## BuNH2 adsorbed on α-cristobalite SiO2(101) with 2.4 OSiMe3 and 2.4 OH per nm², not dissociated, surface concentration 0.61E14 cm-2
RPBE-D3//r2SCAN+rVV10 results
remark: not checked against measurements; one of several forms of this termination
adsorption energy (negative if bound): -0.87 eV

## CHF₃ on mono-H-terminated Si(100)-(2×1), both dimer atoms carrying one H each, not dissociated, surface concentration 0.85E14 cm-2
r2SCAN+rVV10 results
remark: not checked against measurements
adsorption energy (negative if bound): -0.20 eV

## AlMe3 adsorbed on Si0.5Ge0.5(100)-(2×1), with one H on each dimer atom, not dissociated, surface concentration 0.82E14 cm-2
ωB97M-V//r2SCAN+rVV10 results
remark: not checked against measurements; one random arrangement of the alloy; counts from the monomer, though the vapour can be largely dimers; at best metastable, as a reacted form is lower in r2SCAN+rVV10
adsorption energy (negative if bound): -0.61 eV

## BCl₃ on an a-InGaZnO₄ surface with an OH density of 6.9 nm⁻², not dissociated, surface concentration 0.86E14 cm-2
ωB97M-V//r2SCAN+rVV10 results
remark: not checked against measurements; one small patch, and a learned potential made the glass; the surface is metastable, as it has a lower form; a bond of the surface opens
adsorption energy (negative if bound): -2.45 eV

## HI/Mo(110), clean surface, not dissociated, surface concentration 0.89E14 cm-2
rev-vdW-DF2 results
remark: the same calculation in r2SCAN+rVV10 missed its lab check; at best metastable, as a reacted form is lower in r2SCAN+rVV10
adsorption energy (negative if bound): -0.92 eV

## HCl adsorbed on hydroxylated monoclinic ZrO2(-111), with 2.3 terminal OH, 2.3 bridging OH and 2.3 H2O per nm², coverage 0.75 per nm², intact
r2SCAN+rVV10 results
remark: not checked against measurements; at best metastable, as a reacted form is lower in r2SCAN+rVV10
adsorption energy (negative if bound): -0.46 eV

## H2 adsorbed on Ru(0001) precovered with 9.8 CO per nm², 1.02 nm² cell
optB88-vdW//rev-vdW-DF2 results
remark: the same calculation in rev-vdW-DF2 missed its lab check on clean surfaces
adsorption energy (negative if bound): -0.32 eV

## adsorbed CH₃CH(CH₃)NH₂ on Rh(111)
RPBE//rev-vdW-DF2 results
remark: the same calculation in rev-vdW-DF2 missed its lab check
adsorption energy (negative if bound): -0.47 eV
formation energy (against CH4(g), NH3(g) and H2(g)): 2.10 eV